Formula & Symmetry & Case & Method & Frequency of the lowest Γ-point optical mode (negative values denote imaginary frequencies) [cm-1] \\
\hline
IrPdCuGa & F-43m & at 10 GPa & HSE06 & 168.8 \\